Calculated properties

monoclinic HfO2 [P21/c], Tc on Hf's site, charge +3, atom: Hf with 7 O at 2.03 to 2.32 Å, 4.0 Å from the defect / r2SCAN / net Bader charge on Hf in the ground state 2.66 e / shift in the QTAIM atomic charge of Hf from its value in the defect-free crystal 0.01 e